Q: What does DFT (PBEsol) give for a neutral copper interstitial (Cu_i) in Ba8RhAu2Cu [P2/m] (24-atom cell, from the pure elements)?
A: The defect formation enthalpy ΔH_f is 0.6 eV.

Q: What does DFT (PBEsol) give for a neutral molybdenum vacancy (VMo) in Zr2WMoC4 [P2/m] (32-atom cell, from the pure elements)?
A: The defect formation enthalpy ΔH_f is 4.8 eV.

Q: What does PET-OMat-S (machine-learned potential) give for a neutral lanthanum vacancy (VLa) in La6YSe8 [I4/mmm] (30-atom cell, from the pure elements)?
A: The defect formation enthalpy ΔH_f is 2.2 eV.

Task: estimate the HSE06 hybrid DFT result for a neutral tellurium vacancy (VTe) (site 2 of 2) in La6Ge2AsTe3 [P-1] (36-atom cell, from the pure elements) (remark: doubtful: it includes the strain energy of another functional's geometry).
Answer: defect formation enthalpy ΔH_f 4.4 eV

Task: estimate the DFT (PBEsol) result for a neutral oxygen vacancy (VO) (site 6 of 6) in Lu4Zr3O12 [P-1] (38-atom cell, from the pure elements).
Answer: defect formation enthalpy ΔH_f 6.4 eV

Task: estimate the PET-MAD-S 1.6 (machine-learned potential) result for neutral antisite tungsten on the niobium sublattice (WNb) in TaNbW2C3 [R3m] (28-atom cell, from the pure elements).
Answer: defect formation enthalpy ΔH_f 1.0 eV

Q: What does HSE06 hybrid DFT give for a neutral aluminum vacancy (VAl) (next to 2 Al and 8 Mg) in BaMg9Al3 [P-1] (26-atom cell, from the pure elements) (remark: doubtful: it includes the strain energy of another functional's geometry)?
A: The defect formation enthalpy ΔH_f is 0.8 eV.

Q: What does HSE06 hybrid DFT give for a neutral Kr interstitial in K2ZnO2 [Ibam] (30-atom cell, from the pure elements) (remark: doubtful: it includes the strain energy of another functional's geometry)?
A: The defect formation enthalpy ΔH_f is 3.4 eV.

Q: What does r2SCAN meta-GGA give for neutral antisite copper on the aluminum sublattice (CuAl) (site 1 of 2) in CoCu4Al2 [I4mm] (35-atom cell, from the pure elements)?
A: The defect formation enthalpy ΔH_f is -0.4 eV.

Task: estimate the DFT (PBEsol) result for a neutral titanium vacancy (VTi) (site 1 of 2) in Ti6CO2 [Pnnm] (36-atom cell, from the pure elements).
Answer: defect formation enthalpy ΔH_f 3.4 eV

Q: What does HSE06 hybrid DFT give for neutral antisite niobium on the nickel sublattice (NbNi) in Nb2Ni3Si [P63/mmc] (36-atom cell, from the pure elements) (remark: doubtful: it includes the strain energy of another functional's geometry)?
A: The defect formation enthalpy ΔH_f is 0.1 eV.

Task: estimate the DFT-LDA result for a neutral F interstitial in ZnPo [F-43m] (32-atom cell, Zn-rich).
Answer: defect formation enthalpy ΔH_f -2.3 eV

Q: What does r2SCAN meta-GGA give for a neutral molybdenum vacancy (VMo) (site 4 of 5) in TaMo7N8 [Cm] (32-atom cell, from the pure elements) (remark: doubtful: it includes the strain energy of another functional's geometry)?
A: The defect formation enthalpy ΔH_f is 0.9 eV.

Q: What does r2SCAN meta-GGA give for a neutral chromium vacancy (VCr) (site 1 of 3) in pseudo-hollandite TlCr5S8 (28-atom cell, from the pure elements) (remark: not the ground state)?
A: The defect formation enthalpy ΔH_f is 4.5 eV.

Q: What does SevenNet-0 (machine-learned potential) give for neutral antisite ruthenium on the magnesium sublattice (RuMg) in MgZrRuRh [P4mm] (32-atom cell, from the pure elements)?
A: The defect formation enthalpy ΔH_f is 1.5 eV.

Task: estimate the r2SCAN meta-GGA result for neutral interstitial hydrogen (H_i) in Ti6CoGa2 [P-62m] (27-atom cell, from the pure elements).
Answer: defect formation enthalpy ΔH_f -0.7 eV

Q: What does r2SCAN+rVV10 give for neutral antisite aluminum on the copper sublattice (AlCu) (next to 8 Al, 3 Cu and 3 Ni) in CoNi2Cu3Al6 [Cmmm] (24-atom cell, from the pure elements)?
A: The defect formation enthalpy ΔH_f is 1.2 eV.

Task: estimate the HSE06 hybrid DFT result for a neutral O vacancy in K2H2MnOF5 [P21/m] (44-atom cell, from the pure elements) (remark: not the ground state; doubtful: it includes the strain energy of another functional's geometry).
Answer: defect formation enthalpy ΔH_f 3.4 eV

Q: What does r2SCAN+rVV10 give for neutral interstitial oxygen (O_i) in LaCoGeN [P4/nmm] (32-atom cell, from the pure elements)?
A: The defect formation enthalpy ΔH_f is -2.2 eV.

Task: estimate the r2SCAN+D3(BJ) result for a neutral Te-on-Se antisite (site 3 of 8) in Hf4ZrSe8Te2 [P3m1] (45-atom cell, from the pure elements).
Answer: defect formation enthalpy ΔH_f 0.8 eV

Task: estimate the r2SCAN meta-GGA result for a neutral chlorine interstitial (Cl_i) in Cs4ClI3 [Cmmm] (32-atom cell, from the pure elements).
Answer: defect formation enthalpy ΔH_f 0.2 eV

Task: estimate the HSE06 hybrid DFT result for a neutral scandium vacancy (VSc) (site 1 of 3) in Sc3InAl4N8 [Cm] (32-atom cell, from the pure elements) (remark: doubtful: it includes the strain energy of another functional's geometry).
Answer: defect formation enthalpy ΔH_f 10.3 eV

Task: estimate the mBEEF result for neutral interstitial hydrogen (H_i) in ZrNbAlC [P-6m2] (32-atom cell, from the pure elements) (remark: doubtful: it includes the strain energy of another functional's geometry).
Answer: defect formation enthalpy ΔH_f -0.1 eV

Q: What does AM05 give for a neutral arsenic vacancy (VAs) (site 4 of 4) in RbCdGeAs2 [P-1] (40-atom cell, from the pure elements) (remark: doubtful: it includes the strain energy of another functional's geometry)?
A: The defect formation enthalpy ΔH_f is 1.5 eV.

Task: estimate the SCAN+rVV10 result for a neutral lanthanum vacancy (VLa) (14-fold site) in Mg3La4 [P2/m] (28-atom cell, Mg-rich) (remark: doubtful: it includes the strain energy of another functional's geometry).
Answer: defect formation enthalpy ΔH_f 0.9 eV

Q: What does DFT-LDA give for a neutral selenium vacancy (VSe) (site 3 of 5) in Sn3GeS3Se5 [P3m1] (48-atom cell, from the pure elements) (remark: doubtful: it includes the strain energy of another functional's geometry)?
A: The defect formation enthalpy ΔH_f is 1.4 eV.

Task: estimate the DFT (PBEsol) result for neutral antisite tungsten on the tantalum sublattice (WTa) in Ta3W4Mo [R3] (32-atom cell, from the pure elements).
Answer: defect formation enthalpy ΔH_f 0.1 eV

Task: estimate the SCAN result for neutral interstitial hydrogen (H_i) in Sr2Pt3Sn [R-3m] (24-atom cell, from the pure elements) (remark: doubtful: it includes the strain energy of another functional's geometry).
Answer: defect formation enthalpy ΔH_f -0.2 eV

Q: What does DFT (PBEsol) give for a neutral H interstitial in TaRuRh2 [P4/mmm] (32-atom cell, from the pure elements)?
A: The defect formation enthalpy ΔH_f is -0.4 eV.

Q: What does DFT (PBEsol) give for a neutral Co-on-Si antisite in ThCr2Si2-type LaCo2Si2 [I4/mmm] (25-atom cell, from the pure elements)?
A: The defect formation enthalpy ΔH_f is 2.3 eV.

Task: estimate the r2SCAN meta-GGA result for a neutral aluminum vacancy (VAl) (site 3 of 4) in Ti2NbAl9 [Immm] (36-atom cell, from the pure elements).
Answer: defect formation enthalpy ΔH_f 2.9 eV

Task: estimate the mBEEF result for a neutral nickel vacancy (VNi) in KNa2NiO2 [I4/mmm] (30-atom cell, from the pure elements) (remark: doubtful: it includes the strain energy of another functional's geometry).
Answer: defect formation enthalpy ΔH_f -0.1 eV